DFT results

- orthorhombic Ta3W13 [Amm2, no. 38], uniaxially strained by +2% along [010]: EAM (force field) energy relative to the unstrained cell 7.220 meV/atom, uniaxial stress, positive in tension 7.176 GPa
- Sn3Mg2Se2Te3 [Immm], +1.5% biaxial strain in the (001) plane: PET-MAD-S 1.6 (machine-learned potential) energy relative to the unstrained cell 3.284 meV/atom, mean in-plane stress, positive in tension 1.229 GPa
- tetragonal CsLaO6Sn2 [P4/mmm, no. 123], uniaxially strained by -0.5% along [001]: PBEsol energy relative to the unstrained cell 0.327 meV/atom, uniaxial stress, positive in tension -1.296 GPa
- monoclinic CGe6PbSi6 [Cm, no. 8], -1% isotropic strain within the (001) plane: r2SCAN energy relative to the unstrained cell 2.505 meV/atom, mean in-plane stress, positive in tension -1.927 GPa
- monoclinic AgLa4S7 [C2/m, no. 12], biaxially strained by +2.4% in the (010) plane, cell otherwise fixed: PET-OMat-S (machine-learned potential) energy relative to the unstrained cell 10.93 meV/atom, mean in-plane stress, positive in tension 2.701 GPa
- rock-salt ScN [Fm-3m], +0.75% biaxial strain in the (110) plane: OFR2 energy relative to the unstrained cell 1.684 meV/atom, mean in-plane stress, positive in tension 3.635 GPa
- tetragonal N2O5Zr4 [I4cm, no. 108], +2% isotropic strain within the (110) plane: r2SCAN energy relative to the unstrained cell 11.55 meV/atom, mean in-plane stress, positive in tension 7.538 GPa
- tetragonal CoRuSi [P4/nmm, no. 129], -1.5% isotropic strain within the (001) plane: SevenNet-l3i5 (machine-learned potential) energy relative to the unstrained cell 3.515 meV/atom, mean in-plane stress, positive in tension -2.979 GPa